Simulation summary

ZrPbBr₂ (#164) by r2SCAN+rVV10, for the best-conducting or the mean polarisation => ħω at interband Im ε = 1 (best-conducting or mean polarization) 0.58 eV, lowest plasmon energy (best-conducting or mean polarization) 1.34 eV
CrAgTe₂ (#160) by r2SCAN+rVV10 => atomic volume 26 Å3/atom
LiKN₂O₆ (#14), element: Li by a learned potential, harmonic, on a structure that the potential relaxed and DFT didn't => lowest zone-center optical phonon frequency (MLIP, imaginary shown as negative) -85 cm^-1, ω_max(Γ) (MLIP, no LO-TO splitting) 1519 cm^-1, lowest cell-doubling zone-boundary phonon frequency (MLIP, imaginary modes shown as negative) -65 cm^-1, largest imaginary phonon frequency from a machine-learning potential (given as negative, 0 if none) -85 cm^-1, highest phonon wavenumber calculated with a machine-learning force field 1533 cm^-1
IrTiSc (#62) by DFT (PBE) => magnetic moment per atom 0.0 μ_B/atom
LuBa₂NaSi₂O₈ (#15) by a learned potential, quasi-harmonic to first order, on a structure that the potential relaxed and DFT didn't => mean linear thermal expansivity at 300 K calculated with a machine-learned force field (MLFF) 11.8 ×10⁻⁶ K⁻¹, mean linear thermal expansion coefficient from 300 to 1000 K predicted by a machine-learning potential 12.9 ×10⁻⁶ K⁻¹, Grüneisen γ (300 K, ML potential) 1.40, (∂P/∂T)_V at 300 K from a machine-learned interatomic potential 2.98 MPa/K
alpha-cesium tetraiodocadmate by r2SCAN+rVV10 => magnetic moment per atom 0.0 μ_B/atom
NbCa₃ON₃ (#160) by r2SCAN+rVV10 => atomic volume 14 Å3/atom
NaTaO3 (R3m) by DFT (r2SCAN) => theoretical density 6.80 g/cm^3, ΔE vs. competing phases 23 meV/atom, crystal binding energy relative to isolated atoms 6.39 eV atom⁻¹; vs experimental value: NaTaO3 (Pnma): density = 7.127 g/cm³ (single crystal)
Ta2WRu (Fm-3m) by DFT (r2SCAN) => atomic volume 16 Å3/atom
Pb₂AuPd (#164) by anisotropic Eliashberg theory in PBEsol => anisotropic Eliashberg Tc 1.0 K
PbCaLi₂ (#225) by HSE06 with spin-orbit coupling => SOC-included electronic gap at the HSE06 level 0.00 eV, E_inv (HSE06, negative for inverted bands) -0.28 eV, HSE06 topological band gap 0.00 eV
nitronium nitrate (nitrogen pentoxide) (#194) by hybrid DFT (HSE06) => calculated lowest direct bandgap 3.26 eV
Ta₂Bi₂PbO₉ (#139) by DFT (r2SCAN) => electron effective mass m* 0.49 m_e
Na3Sm2(BO3)3 (Amm2) by DFT (r2SCAN) (remark: without LO-TO splitting) => highest phonon wavenumber at q = 0 (without LO–TO splitting) 1332 cm^-1
NbNaSe₂ (#194) by r2SCAN, of the electrons alone, at long wavelengths => refr. index 3.427, optical anisotropy Δn 1.367
InPdCa (#189) by r2SCAN, for the best-conducting or the mean polarisation => lowest plasmon energy (best-conducting or mean polarization) 10.95 eV
KOCN (P-3m1) by DFT (r2SCAN) => theoretical density 1.71 g/cm^3, crystal binding energy relative to isolated atoms 5.09 eV atom⁻¹
TcMgB₄ (#47) by DFT (r2SCAN) => ΔEf -0.3 eV atom⁻¹
Pd₄Sr₂P₃ (#119) by DFT (r2SCAN) => Drude plasma frequency calculated with r2SCAN 3.35 eV, electrical resistivity of a square nanowire 8 nm wide at 300 K (r2SCAN) 43.3 μΩ cm, phonon-limited resistivity at 77 K from the Ziman formula (r2SCAN) 6.62 μΩ cm, r2SCAN phonon-limited TCR at 300 K 0.367 % per K, Drude mean free time of electrons at 300 K from the r2SCAN functional 10.6 fs, r2SCAN electrical resistivity anisotropy ratio (max/min) 3.51
AlLaF₆ (#148), temperature: 300 by Boltzmann equation in PET-MAD, on a structure that the potential relaxed and DFT didn't => mean LTC at 300 K (phonon Boltzmann equation, machine-learned force field) 3.16 W/mK, BTE-calculated κ_latt in the direction of easiest heat flow at 300 K (ML interatomic potential) 3.80 W/mK, lowest directional lattice thermal conductivity at 300 K from the Boltzmann transport equation with a machine-learning interatomic potential 2.83 W/mK, lattice thermal conductivity anisotropy ratio κ_max/κ_min at 300 K (BTE, machine-learned potential) 1.34, Tr(κL)/3 of the isotope-pure crystal at 300 K from the phonon Boltzmann equation with an ML interatomic potential 3.16 W/mK, MLIP-BTE average phonon linewidth normalized by frequency at 300 K 3.1 %
chalcopyrite CaGeN₂ by DFT (r2SCAN) => degree of cancellation of the positive thermal expansivity contribution by negative-γ phonon modes at T = 300 K (r2SCAN meta-GGA) 1 %, thermal expansion coefficient along the axis of lowest expansion at 300 K calculated with r2SCAN -1.7 ×10⁻⁶ K⁻¹
Pb₃CaCl₄F₄ (#99) by hybrid DFT (HSE06) => calculated bandgap energy 4.8 eV
ZrCuKS₃ (#63) by DFT (r2SCAN) => ΔEf -1.5 eV atom⁻¹
SnZr₃ (#225) by DFT (PBE) => calculated bandgap energy 0.0 eV; vs experimental value: SnZr3 (A15, Pm-3n): band gap = 0 eV (a metal, no gap)